Computed values

1. gaseous Ru(PF3)5, name: pentakis(trifluorophosphine)ruthenium: ωB97M-V//ωB97X-D3(BJ) (remark: not checked against measurements) vertical ionization energy 9.09 eV, adiabatic ionization energy 7.77 eV, adiabatic electron affinity 1.29 eV, anion vertical detachment energy 2.94 eV
2. gaseous Ti(C5Me5)H3, name: trihydrido(pentamethylcyclopentadienyl)titanium: ωB97M-V//ωB97X-D3(BJ) (remark: not checked against measurements) vertical ionization energy 8.44 eV, adiabatic ionization energy (the cation is rearranged) 7.07 eV, vertical electron affinity 0.61 eV, adiabatic electron affinity 1.09 eV, anion vertical detachment energy 1.33 eV